Simulation summary

According to DFT-PBEsol, trigonal Cs₃LiMoO₈W (#156) (remark: doubtful) has a harmonic mean of the directional hole effective masses of 6.457 mₑ.
According to DFT-r2SCAN, trigonal cesium silver iridium chloride Cs₂AgIrCl₆ (#164) has a harmonic mean of the directional hole effective masses of 2.282 mₑ.
At the DFT (LDA) level, trigonal O₆SnSrTe (#149) shows a harmonic mean of the directional hole effective masses of 4.000 mₑ.
At the r²SCAN+D3(BJ)-ATM level, Li2Ga2STe3 (C2) shows a harmonic mean of the directional hole effective masses of 0.428 mₑ.
At the WC level, Na3ClBr2 (P-3m1) shows a harmonic mean of the directional hole effective masses of 1.127 mₑ.
According to DFT-PBEsol, rhombohedral scandium yttrium aluminum oxide Sc₂YAlO₆ (#148) (remark: doubtful) has a harmonic mean of the directional hole effective masses of 1.445 mₑ.
According to r²SCAN+rVV10, Cs3KPb4O6 (R3) has a harmonic mean of the directional hole effective masses of 0.374 mₑ and a mixing energy relative to K₂Pb₂O₃ and Cs₂Pb₂O₃ in the I213 structure of 12.70 meV atom⁻¹.
At the DFT-r2SCAN level, trigonal lead cadmium sulfide Pb₂CdS₃ (#164) shows a harmonic mean of the directional hole effective masses of 0.454 mₑ.